Relaxed structures from a DFT study of interstitial W in Al4Sb3As (P-43m)

They can include metastable forms and reference structures, such as a clean host or a free molecule. Learned potentials proposed many of the starting structures, and made any amorphous part.

A periodic cell (Al24As6Sb18W), relaxed in r2SCAN+rVV10:
49
Lattice="-6.0351 -6.0351 6.0351 -6.0351 6.0351 6.0351 -6.0351 0 -12.0703" pbc="T T T"
Sb -9.039 0.001 -9.051
Al -7.461 1.444 -7.478
Sb -9.048 -2.996 -6.041
As -6.019 -0.002 -6.025
Sb -9.048 2.992 -6.039
Al -10.608 -4.57 -4.557
Al -13.5 -1.454 -4.589
Al -7.467 -1.452 -4.579
Al -10.639 1.446 -4.598
Al -4.569 1.447 -4.587
Al -13.497 4.587 -4.584
Sb -12.066 -3.025 -3.018
Sb -6.025 -2.999 -3.004
Sb -9.063 0 -3.028
Sb -2.993 0.008 -3.011
Sb -12.069 3.011 -3.024
Sb -6.022 3.008 -3.012
Al -10.64 -1.446 -1.456
Al -13.522 1.466 -1.486
Al -7.497 1.45 -1.453
Al -10.636 4.582 -1.452
Al -4.571 -1.43 -1.441
Sb -9.055 -3.01 -0.008
As -18.065 -0.005 0.002
W -15.081 -0.002 -0.006
As -12.103 0.002 -0.009
As -6.033 0.013 -0.003
Sb -9.065 3.019 0
Al -7.495 -1.43 1.437
Al -10.658 1.461 1.446
Al -4.571 1.452 1.447
Al -7.487 4.59 1.439
Al -13.504 -1.477 1.472
Sb -6.044 -2.999 3.002
Sb -15.068 -0.011 3.045
Sb -9.073 0.009 3.007
Sb -6.046 3.007 3.008
Al -7.441 -4.579 4.588
Al -4.596 -1.452 4.571
Al -10.614 -1.444 4.592
Al -7.496 1.445 4.585
Al -13.5 1.464 4.582
Al -4.593 4.557 4.555
Sb -9.037 -3.018 6.028
As -12.068 0.003 6.033
As -6.043 -0.003 6.021
Sb -9.047 3.025 6.04
Al -10.639 1.466 7.486
Sb -9.064 -0.008 9.017

A periodic cell (Al24As6Sb18W, charge +1, atomic moments summing to 0.8 μB), relaxed in r2SCAN+rVV10:
49
Lattice="-6.0351 -6.0351 6.0351 -6.0351 6.0351 6.0351 -6.0351 0 -12.0703" pbc="T T T"
Sb -9.056 0.044 -9.036
Al -7.489 1.49 -7.47
Sb -9.072 -2.99 -6.034
As -6.054 0.021 -6.038
Sb -9.074 3.045 -6.033
Al -10.648 -4.552 -4.593
Al -13.517 -1.44 -4.586
Al -7.52 -1.391 -4.584
Al -4.608 1.442 -4.582
Al -10.654 1.486 -4.596
Sb -12.064 -2.99 -2.998
Sb -6.082 -3.004 -3.017
Sb -15.08 -0.005 -2.997
Sb -9.088 0.04 -3.029
Sb -3.02 0.015 -3.035
Sb -12.115 3.047 -3.039
Al -4.589 -1.381 -1.48
Al -7.52 1.455 -1.464
Al -10.661 4.596 -1.45
Al -10.623 -1.393 -1.443
Al -13.531 1.484 -1.443
Sb -9.068 -3.004 0.005
W -6.05 -3.003 -0.004
As -12.092 0.028 0.002
As -6.05 0.007 -0.003
Sb -9.086 3.03 -0.002
Al -13.526 -1.433 1.443
Al -1.483 -1.387 1.446
Al -7.511 4.589 1.447
Al -7.514 -1.381 1.476
Al -10.646 1.452 1.454
Al -4.585 1.457 1.462
Sb -12.084 -3.005 3.018
Sb -6.026 -3.004 3.013
Sb -15.134 -0.007 2.993
Sb -9.086 0.019 3.032
Sb -6.059 3.029 3.019
Al -7.498 -4.585 4.577
Al -10.632 -1.44 4.589
Al -4.589 -1.393 4.583
Al -13.578 1.4 4.558
Al -7.5 1.445 4.586
Al -4.616 4.603 4.59
As -6.052 -6.007 6.029
Sb -9.056 -3.005 6.033
As -12.091 0.024 6.033
As -6.054 0.02 6.038
Sb -9.073 3.036 6.034
Al -10.603 1.4 7.509

A periodic cell (Al24As6Sb18W, charge +3, net moment 3 μB), relaxed in HSE06:
49
Lattice="-6.0351 -6.0351 6.0351 -6.0351 6.0351 6.0351 -6.0351 0 -12.0703" pbc="T T T"
Sb -9.038 -0.012 -9.034
Al -7.499 1.44 -7.462
Al -10.611 4.563 -7.492
As -5.996 0.03 -6.07
Sb -9.085 -3.025 -5.998
Sb -9.051 3.015 -6.012
Al -10.719 -4.677 -4.664
Al -7.422 -1.386 -4.663
Al -10.656 1.434 -4.614
Al -4.595 1.446 -4.576
Sb -12.034 -3.02 -3.017
W -9.048 -3.02 -3.019
Sb -6.069 -3.018 -3.017
Sb -15.071 -0.01 -2.998
Sb -9.052 -0.034 -3.015
Sb -3.032 -0.01 -3.035
Sb -12.068 3.016 -3.021
Sb -6.036 3.015 -3.01
Al -13.507 1.445 -1.455
Al -10.678 -1.391 -1.37
Al -4.6 -1.405 -1.419
Al -7.448 1.434 -1.415
Al -10.633 4.569 -1.447
Sb -9.017 -3.024 -0.033
As -12.105 0.027 0.037
As -6.009 0.029 0.023
Sb -9.052 3.017 -0.017
Al -10.604 1.439 1.432
Al -13.505 -1.466 1.451
Al -7.433 -1.406 1.45
Al -4.562 1.468 1.482
Al -7.491 4.564 1.46
Sb -6.034 -3.023 3.019
Sb -15.086 0.042 3.019
Sb -9.065 -0.013 3.004
Sb -6.034 3.018 3.02
Al -7.512 -4.572 4.571
Al -10.587 -1.478 4.591
Al -4.635 -1.407 4.589
Al -7.507 1.468 4.558
Al -13.42 1.36 4.669
As -6.058 0.03 6.016
Sb -9.077 3.016 6.01
As -6.092 5.981 5.984
Sb -9.025 -3.019 6.066
As -12.01 -0.053 6.088
Al -7.466 -1.405 7.459
Al -10.591 1.463 7.505
Al -7.515 4.559 7.484

A periodic cell (Al24As6Sb18W, charge +2, net moment 2 μB), relaxed in HSE06:
49
Lattice="-6.0351 -6.0351 6.0351 -6.0351 6.0351 6.0351 -6.0351 0 -12.0703" pbc="T T T"
Sb -9.055 0.009 -9.048
Al -7.5 1.438 -7.46
Sb -9.099 -3.039 -6.027
As -6.05 -0.008 -6.042
Sb -9.058 3.038 -6.035
Al -10.719 -4.648 -4.678
Al -7.519 -1.392 -4.594
Al -4.625 1.444 -4.596
Al -10.674 1.475 -4.635
Sb -12.047 -3.036 -3.028
W -9.06 -2.983 -3.032
Sb -6.073 -3.036 -3.024
Sb -15.078 0.009 -3.017
Sb -3.048 0.011 -3.042
Sb -9.064 0.072 -3.028
Sb -12.088 3.042 -3.032
Al -10.612 -1.382 -1.458
Al -4.621 -1.404 -1.451
Al -13.503 1.444 -1.461
Al -10.644 4.603 -1.461
Al -7.452 1.475 -1.419
Sb -9.033 -3.036 -0.038
As -12.082 -0.004 -0.008
As -6.028 0.033 0.006
Sb -9.07 3.039 -0.021
Al -1.499 -1.459 1.435
Al -13.521 -1.435 1.444
Al -7.466 -1.408 1.43
Al -10.625 1.439 1.408
Al -4.578 1.477 1.462
Al -7.508 4.58 1.457
Sb -12.073 -2.995 3.012
Sb -6.047 -3.009 3.006
Sb -9.07 0.007 2.992
Sb -15.099 0.077 3.008
Sb -6.046 3.027 3.008
Al -7.517 -4.566 4.561
Al -10.592 -1.458 4.58
Al -4.628 -1.405 4.581
Al -7.514 1.476 4.554
Al -13.439 1.387 4.654
As -6.064 0.032 6.01
Sb -9.095 3.027 5.998
As -6.096 5.992 5.978
Sb -9.032 -3.008 6.053
As -12.032 -0.044 6.072
Al -7.467 -1.409 7.468
Al -10.609 1.469 7.49
Al -10.618 -1.453 10.593

A periodic cell (Al24As6Sb18W, charge +1, net moment 1 μB), relaxed in HSE06:
49
Lattice="-6.0351 -6.0351 6.0351 -6.0351 6.0351 6.0351 -6.0351 0 -12.0703" pbc="T T T"
Al -7.488 1.426 -7.469
Sb -9.095 -3.021 -6.02
As -6.055 -0.023 -6.031
Sb -9.059 3.023 -6.049
Al -10.64 -4.628 -4.587
Al -13.501 -1.407 -4.582
Al -7.524 -1.419 -4.586
Al -4.602 1.439 -4.615
Al -10.661 1.463 -4.616
Sb -12.056 -3.025 -3.013
W -9.059 -3.013 -3.033
Sb -6.069 -3.019 -3.039
Sb -9.061 0.035 -3.028
Sb -3.025 0.025 -3.033
Sb -12.105 3.024 -3.025
Al -10.606 -1.412 -1.473
Al -4.622 -1.398 -1.47
Al -13.524 1.44 -1.44
Al -7.465 1.466 -1.437
Al -10.657 4.578 -1.449
Sb -9.038 -3.022 -0.046
As -12.075 -0.02 -0.019
As -6.03 0.037 0.004
As -0.023 0.005 -0.011
Sb -9.073 3.024 -0.007
Al -13.509 -1.46 1.43
Al -7.476 -1.412 1.422
Al -1.48 -1.446 1.435
Al -10.638 1.428 1.42
Al -7.506 4.598 1.436
Al -4.58 1.486 1.457
Sb -12.057 -3.01 3.005
Sb -6.046 -2.999 3.007
Sb -15.098 -0.013 3.008
Sb -9.064 0.008 2.999
Sb -3.025 0.011 3.014
Sb -6.045 3.047 3.009
Al -7.499 -4.556 4.579
Al -10.612 -1.442 4.58
Al -4.617 -1.405 4.588
Al -13.517 1.406 4.565
Al -7.51 1.484 4.559
Sb -9.036 -2.989 6.049
As -12.07 0.006 6.029
As -6.065 0.035 6.014
Sb -9.092 3.045 5.998
Al -10.626 1.479 7.473
Sb -9.063 0.025 9.045
Al -10.62 -1.432 10.614

A periodic cell (Al24As6Sb18W), relaxed in HSE06:
49
Lattice="-6.0351 -6.0351 6.0351 -6.0351 6.0351 6.0351 -6.0351 0 -12.0703" pbc="T T T"
Al -7.483 -1.446 -10.611
Sb -9.053 0.003 -9.04
Al -7.478 1.425 -7.453
As -12.061 -6.022 -6.017
Sb -9.061 -3.032 -6.046
As -6.063 -0.038 -6.005
Sb -9.051 3.013 -6.03
Al -10.609 -4.575 -4.568
Al -7.509 -1.489 -4.567
Al -13.502 -1.437 -4.587
Al -10.633 1.44 -4.593
Al -4.606 1.429 -4.593
Sb -12.081 -3.032 -3.007
W -9.049 -3.026 -3.019
Sb -15.082 0.005 -3.018
Sb -9.051 -0.001 -3.017
Sb -3.02 0.006 -3.014
Sb -12.072 3.014 -3.012
Sb -6.027 3.013 -3.017
Al -10.593 -1.488 -1.465
Al -16.645 -1.439 -1.438
Al -4.599 -1.433 -1.442
Al -13.497 1.429 -1.438
Al -7.469 1.439 -1.439
Al -10.637 4.588 -1.434
Sb -9.04 -3.036 0.01
As -12.044 -0.038 -0.022
As -6.023 0.016 0.014
Sb -9.054 3.012 -0.004
Al -13.504 -1.451 1.442
Al -7.468 -1.438 1.44
Al -10.624 1.426 1.424
Al -7.493 4.594 1.441
Al -4.571 1.471 1.466
Sb -6.033 -3.013 3.019
Sb -15.086 -0.015 3.02
Sb -9.05 0.002 3.01
Sb -12.055 3.006 3.011
Sb -6.034 3.04 3.02
Al -7.484 -4.579 4.589
Al -10.618 -1.444 4.582
Al -4.601 -1.435 4.599
Al -13.525 1.459 4.57
Al -7.495 1.47 4.575
Sb -9.043 -3.004 6.037
As -12.077 0.013 6.022
As -6.046 0.016 6.028
Sb -9.059 3.032 6.036
Al -10.617 1.457 7.485

A periodic cell (Al24As6Sb18W, charge -1, net moment 1 μB), relaxed in HSE06:
49
Lattice="-6.0351 -6.0351 6.0351 -6.0351 6.0351 6.0351 -6.0351 0 -12.0703" pbc="T T T"
Sb -9.046 0.002 -9.039
Al -7.463 1.442 -7.463
Sb -9.076 -3.021 -6.038
As -6.058 -0.016 -6.013
Sb -9.045 3.012 -6.03
As -12.06 6.015 -6.028
Al -10.618 -4.569 -4.576
Al -7.5 -1.494 -4.573
Al -13.503 -1.431 -4.586
Al -10.628 1.443 -4.586
Al -4.598 1.451 -4.612
Sb -12.073 -3.028 -3.021
W -9.048 -3.016 -3.018
Sb -15.078 0.008 -3.011
Sb -9.052 -0.009 -3.015
Sb -3.025 0.009 -3.022
Sb -12.076 3.017 -3.009
Al -10.602 -1.499 -1.459
Al -16.648 -1.453 -1.448
Al -4.598 -1.428 -1.443
Al -7.473 1.443 -1.446
Al -13.505 1.451 -1.418
Al -10.635 4.598 -1.437
Sb -9.023 -3.027 0.003
As -12.049 -0.017 -0.014
As -6.018 0.021 0.012
Sb -9.058 3.012 -0.004
Al -13.505 -1.44 1.445
Al -7.462 -1.431 1.444
Al -10.639 1.442 1.432
Al -4.568 1.461 1.466
Al -7.491 4.582 1.45
Sb -12.059 -3.018 3.015
Sb -6.035 -3.021 3.021
Sb -15.087 0.002 3.02
Sb -9.055 0.001 3.009
Sb -12.06 3.015 3.019
Sb -6.035 3.025 3.021
Al -7.477 -4.608 4.59
Al -10.607 -1.456 4.593
Al -4.607 -1.429 4.594
Al -13.514 1.467 4.574
Al -7.501 1.462 4.577
Sb -9.03 -3.017 6.037
As -12.077 -0.019 6.03
As -6.051 0.021 6.028
Sb -9.075 3.02 6.039
Al -10.626 1.428 7.486
Al -7.493 4.578 7.484

A periodic cell (Al24As6Sb18W, charge +4, net moment 2 μB), relaxed in HSE06:
49
Lattice="-6.0351 -6.0351 6.0351 -6.0351 6.0351 6.0351 -6.0351 0 -12.0703" pbc="T T T"
Sb -9.036 -0.014 -9.038
Al -7.499 1.43 -7.461
As -5.991 0.029 -6.073
Sb -9.088 -3.022 -5.992
Sb -9.06 3.025 -6.02
Al -10.711 -4.695 -4.653
Al -7.432 -1.371 -4.66
Al -10.665 1.423 -4.628
Al -4.594 1.436 -4.572
Sb -12.027 -3.014 -3.014
W -9.038 -3.019 -3.021
Sb -6.077 -3.022 -3.01
Sb -15.073 -0.006 -2.997
Sb -9.056 -0.019 -3.013
Sb -3.025 -0.008 -3.03
Sb -12.077 3.027 -3.037
Sb -6.031 3.017 -2.999
Al -13.502 1.437 -1.459
Al -10.673 -1.379 -1.373
Al -4.602 -1.391 -1.421
Al -7.442 1.427 -1.406
Al -10.641 4.553 -1.44
Sb -9.011 -3.028 -0.038
As -12.11 0.03 0.045
As -6.005 0.03 0.029
Sb -9.049 3.018 -0.009
Al -13.494 -1.484 1.445
Al -1.485 -1.464 1.429
Al -7.428 -1.404 1.448
Al -10.597 1.424 1.438
Al -4.562 1.474 1.486
Al -7.492 4.569 1.464
Sb -6.035 -3.029 3.021
Sb -15.084 0.023 3.017
Sb -9.06 -0.023 3.009
Sb -6.032 3.02 3.02
Al -7.507 1.469 4.548
Al -7.517 -4.561 4.574
Al -10.583 -1.477 4.599
Al -4.639 -1.398 4.58
Al -4.587 4.575 4.577
Al -13.429 1.326 4.662
As -6.063 0.028 6.008
Sb -9.081 3.01 5.996
As -6.098 5.996 5.978
Sb -9.021 -3.018 6.081
As -12 -0.055 6.101
Al -7.467 -1.394 7.46
Al -10.591 1.473 7.502

A periodic cell (Al24As6Sb18W, charge -2), relaxed in HSE06:
49
Lattice="-6.0351 -6.0351 6.0351 -6.0351 6.0351 6.0351 -6.0351 0 -12.0703" pbc="T T T"
Sb -9.162 -0.002 -8.915
Al -7.391 1.484 -7.578
Al -10.635 -1.538 -7.352
Sb -8.931 3.082 -6.164
As -5.977 -0.002 -6.142
Sb -8.959 -3.084 -6.006
As -12.05 0.01 -5.988
Al -10.803 -5.011 -4.998
Al -7.406 -1.452 -4.661
Al -10.506 1.538 -4.69
Al -4.594 1.458 -4.696
Al -13.429 -1.47 -4.51
Sb -11.867 -3.191 -3.221
Sb -8.988 0.014 -3.096
Sb -3.121 -0.018 -3.104
Sb -12.007 3.081 -3.127
Sb -15.034 -0.09 -2.948
Al -10.563 -1.515 -1.591
Al -13.389 1.506 -1.557
Al -10.523 4.636 -1.568
Al -7.466 1.445 -1.453
Al -4.595 -1.447 -1.415
Al -16.846 -1.04 -1.031
As -11.945 -0.043 -0.092
Sb -8.996 -2.993 -0.032
W -14.799 0.011 -0.016
As -0.73 -0.008 0.005
Sb -9.027 3.04 -0.02
As -6.02 0.038 0.06
Al -10.59 1.437 1.401
Al -13.383 -1.508 1.472
Al -7.462 -1.452 1.492
Al -7.463 4.542 1.511
Al -1.757 -1.552 1.563
Al -4.621 1.532 1.581
Sb -14.984 0.057 2.936
Sb -11.977 -3.044 3.042
Sb -9.021 0.041 3.044
Sb -12.03 3.025 2.991
Sb -6.073 -3.06 3.103
Sb -5.942 3.178 3.226
Al -7.815 -4.474 4.527
Al -10.642 -1.367 4.626
Al -13.48 1.456 4.556
Al -7.443 1.49 4.632
Sb -9.144 -2.895 6.129
As -12.119 0.006 6.09
Sb -9.196 2.891 6.078
Al -10.658 1.331 7.626

A periodic cell (Al24As6Sb18W, charge +3, net moment 3 μB), relaxed in DD-RSH-CAM:
49
Lattice="-6.0351 -6.0351 6.0351 -6.0351 6.0351 6.0351 -6.0351 0 -12.0703" pbc="T T T"
Sb -9.037 -0.012 -9.034
Al -7.498 1.44 -7.461
Al -10.611 4.563 -7.491
As -5.994 0.032 -6.072
Sb -9.086 -3.025 -5.999
Sb -9.051 3.015 -6.011
Al -10.721 -4.68 -4.666
Al -7.42 -1.383 -4.665
Al -10.656 1.433 -4.614
Al -4.595 1.447 -4.577
Sb -12.035 -3.02 -3.017
W -9.048 -3.02 -3.019
Sb -6.068 -3.017 -3.016
Sb -15.071 -0.01 -2.997
Sb -9.052 -0.033 -3.015
Sb -3.032 -0.01 -3.036
Sb -12.068 3.017 -3.022
Sb -6.036 3.016 -3.009
Al -13.507 1.446 -1.454
Al -10.681 -1.389 -1.367
Al -4.601 -1.404 -1.419
Al -7.448 1.433 -1.415
Al -10.633 4.57 -1.447
Sb -9.016 -3.024 -0.032
As -12.107 0.029 0.039
As -6.009 0.03 0.023
Sb -9.052 3.017 -0.018
Al -7.433 -1.406 1.45
Al -10.605 1.44 1.431
Al -13.505 -1.465 1.451
Al -4.562 1.466 1.481
Al -7.49 4.564 1.459
Sb -6.034 -3.024 3.019
Sb -15.086 0.04 3.019
Sb -9.065 -0.013 3.004
Sb -6.035 3.017 3.019
Al -7.512 -4.573 4.571
Al -10.587 -1.479 4.592
Al -4.635 -1.407 4.59
Al -7.506 1.466 4.559
Al -13.417 1.358 4.671
As -6.058 0.03 6.016
Sb -9.078 3.016 6.009
As -6.094 5.979 5.982
Sb -9.024 -3.02 6.067
As -12.007 -0.055 6.09
Al -7.465 -1.404 7.459
Al -10.591 1.462 7.505
Al -7.515 4.559 7.483

A periodic cell (Al24As6Sb18W, charge +2, net moment 2 μB), relaxed in DD-RSH-CAM:
49
Lattice="-6.0351 -6.0351 6.0351 -6.0351 6.0351 6.0351 -6.0351 0 -12.0703" pbc="T T T"
Sb -9.054 0.009 -9.048
Al -7.5 1.438 -7.46
Sb -9.098 -3.038 -6.028
As -6.049 -0.007 -6.043
Sb -9.058 3.038 -6.035
Al -10.72 -4.649 -4.68
Al -13.5 -1.409 -4.602
Al -7.518 -1.391 -4.596
Al -4.625 1.444 -4.597
Al -10.675 1.474 -4.636
Sb -12.048 -3.036 -3.027
W -9.06 -2.983 -3.032
Sb -6.072 -3.036 -3.025
Sb -15.077 0.009 -3.016
Sb -3.049 0.011 -3.043
Sb -9.064 0.073 -3.028
Sb -12.088 3.042 -3.032
Al -10.613 -1.381 -1.457
Al -4.623 -1.404 -1.451
Al -13.503 1.444 -1.46
Al -10.644 4.604 -1.462
Al -7.452 1.474 -1.419
Sb -9.033 -3.036 -0.037
As -12.084 -0.003 -0.007
As -6.028 0.033 0.007
Sb -9.07 3.039 -0.022
Al -1.499 -1.459 1.434
Al -13.522 -1.434 1.445
Al -7.466 -1.408 1.429
Al -10.625 1.439 1.408
Al -4.578 1.476 1.462
Al -7.508 4.581 1.456
Sb -12.073 -2.994 3.012
Sb -6.047 -3.009 3.006
Sb -9.07 0.007 2.992
Sb -15.099 0.077 3.008
Sb -6.046 3.027 3.008
Al -7.517 -4.567 4.561
Al -10.592 -1.458 4.581
Al -4.628 -1.405 4.581
Al -7.513 1.475 4.555
Al -13.437 1.386 4.656
As -6.064 0.032 6.009
Sb -9.096 3.028 5.997
As -6.098 5.991 5.977
Sb -9.031 -3.007 6.053
As -12.03 -0.045 6.074
Al -10.609 1.468 7.49
Al -10.619 -1.452 10.594

A periodic cell (Al24As6Sb18W, charge +1, net moment 1 μB), relaxed in DD-RSH-CAM:
49
Lattice="-6.0351 -6.0351 6.0351 -6.0351 6.0351 6.0351 -6.0351 0 -12.0703" pbc="T T T"
Al -7.487 1.425 -7.468
Sb -9.095 -3.021 -6.02
As -6.055 -0.023 -6.031
Sb -9.059 3.023 -6.049
Al -10.641 -4.629 -4.587
Al -13.5 -1.406 -4.583
Al -7.524 -1.418 -4.587
Al -4.603 1.438 -4.616
Al -10.662 1.462 -4.617
Sb -12.056 -3.025 -3.013
W -9.059 -3.013 -3.033
Sb -6.069 -3.019 -3.039
Sb -9.061 0.035 -3.029
Sb -3.025 0.025 -3.033
Sb -12.105 3.024 -3.025
Al -10.607 -1.411 -1.472
Al -4.623 -1.398 -1.469
Al -13.524 1.439 -1.439
Al -7.464 1.465 -1.437
Al -10.658 4.579 -1.448
Sb -9.038 -3.022 -0.046
As -12.075 -0.02 -0.019
As -6.03 0.037 0.004
As -0.023 0.005 -0.011
Sb -9.073 3.024 -0.007
Al -13.509 -1.459 1.429
Al -7.475 -1.411 1.421
Al -1.479 -1.445 1.434
Al -10.639 1.427 1.419
Al -7.505 4.599 1.435
Al -4.581 1.485 1.456
Sb -12.057 -3.01 3.005
Sb -6.046 -2.999 3.007
Sb -15.098 -0.013 3.008
Sb -9.064 0.007 2.999
Sb -3.025 0.011 3.014
Sb -6.045 3.047 3.009
Al -7.498 -4.557 4.58
Al -10.612 -1.441 4.581
Al -4.618 -1.404 4.589
Al -13.516 1.406 4.566
Al -7.509 1.483 4.56
Sb -9.036 -2.989 6.049
As -12.07 0.006 6.029
As -6.065 0.035 6.014
Sb -9.092 3.044 5.998
Al -10.627 1.478 7.472
Sb -9.063 0.024 9.045
Al -10.621 -1.431 10.615

A periodic cell (Al24As6Sb18W), relaxed in DD-RSH-CAM:
49
Lattice="-6.0351 -6.0351 6.0351 -6.0351 6.0351 6.0351 -6.0351 0 -12.0703" pbc="T T T"
Al -7.482 -1.445 -10.611
Sb -9.053 0.003 -9.04
Al -7.477 1.425 -7.452
As -12.061 -6.023 -6.017
Sb -9.062 -3.033 -6.045
As -6.062 -0.038 -6.005
Sb -9.051 3.013 -6.029
Al -10.611 -4.576 -4.569
Al -7.508 -1.489 -4.568
Al -13.502 -1.436 -4.587
Al -10.633 1.439 -4.593
Al -4.606 1.429 -4.594
Sb -12.08 -3.032 -3.007
W -9.049 -3.025 -3.019
Sb -15.082 0.006 -3.017
Sb -9.051 -0.002 -3.017
Sb -3.021 0.006 -3.015
Sb -12.072 3.014 -3.012
Sb -6.027 3.013 -3.017
Al -10.594 -1.487 -1.464
Al -16.646 -1.438 -1.438
Al -4.6 -1.432 -1.442
Al -13.497 1.429 -1.437
Al -7.469 1.438 -1.439
Al -10.637 4.589 -1.434
Sb -9.039 -3.036 0.01
As -12.045 -0.038 -0.022
As -6.023 0.017 0.015
Sb -9.054 3.012 -0.004
Al -13.503 -1.45 1.442
Al -7.468 -1.437 1.439
Al -10.625 1.426 1.423
Al -7.493 4.595 1.44
Al -4.572 1.471 1.465
Sb -6.033 -3.014 3.019
Sb -15.086 -0.014 3.02
Sb -9.05 0.002 3.01
Sb -12.055 3.006 3.011
Sb -6.034 3.04 3.02
Al -7.483 -4.58 4.589
Al -10.619 -1.444 4.582
Al -4.602 -1.435 4.6
Al -13.524 1.458 4.57
Al -7.495 1.47 4.576
Sb -9.043 -3.004 6.037
As -12.077 0.012 6.022
As -6.046 0.016 6.028
Sb -9.06 3.032 6.036
Al -10.618 1.456 7.484

A periodic cell (Al24As6Sb18W, charge -1, net moment 1 μB), relaxed in DD-RSH-CAM:
49
Lattice="-6.0351 -6.0351 6.0351 -6.0351 6.0351 6.0351 -6.0351 0 -12.0703" pbc="T T T"
Sb -9.044 0.002 -9.038
Al -7.463 1.443 -7.457
Sb -9.08 -3.024 -6.033
As -6.062 -0.02 -6.012
Sb -9.046 3.012 -6.025
As -12.056 6.015 -6.029
Al -10.627 -4.569 -4.58
Al -7.496 -1.498 -4.581
Al -13.5 -1.429 -4.585
Al -10.63 1.438 -4.586
Al -4.604 1.453 -4.617
Sb -12.068 -3.031 -3.018
W -9.048 -3.018 -3.02
Sb -15.073 0.013 -3.009
Sb -9.052 -0.028 -3.015
Sb -3.03 0.011 -3.026
Sb -12.074 3.017 -3.01
Al -10.607 -1.504 -1.451
Al -16.644 -1.45 -1.447
Al -4.601 -1.424 -1.442
Al -7.471 1.438 -1.445
Al -13.498 1.452 -1.413
Al -10.635 4.602 -1.437
Sb -9.019 -3.03 -0.003
As -12.045 -0.022 -0.015
As -6.016 0.024 0.013
Sb -9.059 3.011 -0.008
Al -13.504 -1.437 1.445
Al -7.456 -1.43 1.443
Al -10.642 1.443 1.428
Al -7.494 4.583 1.449
Al -4.569 1.462 1.467
Sb -12.06 -3.017 3.016
Sb -6.034 -3.027 3.021
Sb -15.087 0.016 3.019
Sb -9.058 0.001 3.005
Sb -12.066 3.016 3.016
Sb -6.035 3.03 3.02
Al -7.479 -4.612 4.593
Al -10.608 -1.454 4.597
Al -4.612 -1.425 4.596
Al -13.506 1.467 4.578
Al -7.5 1.464 4.575
Sb -9.028 -3.016 6.04
As -12.081 -0.019 6.03
As -6.053 0.024 6.028
Sb -9.077 3.022 6.038
Al -10.625 1.425 7.482
Al -7.49 4.58 7.481

A periodic cell (Al24As6Sb18W, charge +4, net moment 2 μB), relaxed in DD-RSH-CAM:
49
Lattice="-6.0351 -6.0351 6.0351 -6.0351 6.0351 6.0351 -6.0351 0 -12.0703" pbc="T T T"
Sb -9.031 -0.017 -9.02
Al -7.482 1.446 -7.462
As -5.999 0.036 -6.064
Sb -9.091 -3.021 -5.995
Sb -9.042 3.017 -6.016
Al -10.719 -4.673 -4.66
Al -7.425 -1.383 -4.663
Al -10.657 1.419 -4.623
Al -4.591 1.452 -4.591
Sb -12.032 -3.01 -3.02
W -9.041 -3.026 -3.022
Sb -6.069 -3.012 -3.001
Sb -15.056 -0.003 -2.994
Sb -9.053 -0.034 -3.014
Sb -3.035 -0.005 -3.033
Sb -12.066 3.007 -3.028
Sb -6.04 3.001 -3.017
Al -10.675 -1.39 -1.368
Al -4.614 -1.4 -1.406
Al -7.452 1.43 -1.412
Al -13.499 1.455 -1.43
Al -10.642 4.584 -1.441
Sb -9.004 -3.023 -0.038
As -12.096 0.033 0.039
As -6.009 0.035 0.03
Sb -9.069 3.009 -0.015
Al -1.473 -1.459 1.444
Al -13.495 -1.447 1.449
Al -7.429 -1.411 1.435
Al -10.617 1.447 1.44
Al -4.567 1.46 1.489
Al -7.492 4.567 1.456
Sb -6.034 -3.032 3.019
Sb -15.09 0.034 3.019
Sb -9.071 -0.021 2.988
Sb -6.032 3.016 3.017
Al -7.505 1.454 4.547
Al -7.5 -4.571 4.591
Al -10.593 -1.472 4.586
Al -4.637 -1.412 4.599
Al -4.593 4.575 4.584
Al -13.423 1.349 4.667
As -6.061 0.03 6.003
Sb -9.059 3 6.009
As -6.09 5.986 5.989
Sb -9.04 -3.029 6.066
As -12.011 -0.067 6.087
Al -7.454 -1.405 7.449
Al -10.612 1.46 7.484

A periodic cell (Al24As6Sb18W, charge -2), relaxed in DD-RSH-CAM:
49
Lattice="-6.0351 -6.0351 6.0351 -6.0351 6.0351 6.0351 -6.0351 0 -12.0703" pbc="T T T"
Sb -9.164 -0.001 -8.912
Al -7.39 1.487 -7.579
Al -10.636 -1.539 -7.348
Sb -8.934 3.088 -6.167
As -5.979 -0.002 -6.144
Sb -8.962 -3.091 -6.004
As -12.049 0.01 -5.986
Al -10.804 -5.014 -5
Al -7.406 -1.453 -4.663
Al -10.506 1.539 -4.692
Al -4.595 1.458 -4.699
Al -13.426 -1.47 -4.507
Sb -11.861 -3.194 -3.224
Sb -8.988 0.013 -3.098
Sb -3.121 -0.019 -3.106
Sb -12.005 3.082 -3.129
Sb -15.035 -0.093 -2.943
Al -10.564 -1.514 -1.592
Al -13.385 1.505 -1.558
Al -10.523 4.639 -1.568
Al -7.467 1.443 -1.452
Al -4.595 -1.446 -1.413
Al -16.847 -1.037 -1.029
As -11.947 -0.044 -0.093
Sb -8.996 -2.993 -0.033
W -14.796 0.011 -0.017
As -0.734 -0.008 0.005
Sb -9.028 3.041 -0.02
As -6.019 0.039 0.061
Al -10.591 1.435 1.399
Al -13.38 -1.508 1.472
Al -7.461 -1.452 1.491
Al -7.46 4.54 1.512
Al -1.76 -1.553 1.565
Al -4.622 1.532 1.581
Sb -14.986 0.059 2.93
Sb -11.975 -3.046 3.044
Sb -9.02 0.042 3.044
Sb -12.029 3.026 2.99
Sb -6.072 -3.061 3.104
Sb -5.937 3.18 3.229
Al -7.818 -4.472 4.526
Al -10.643 -1.365 4.627
Al -13.48 1.456 4.556
Al -7.44 1.489 4.632
Sb -9.145 -2.892 6.132
As -12.121 0.006 6.09
Sb -9.197 2.888 6.077
Al -10.659 1.328 7.626
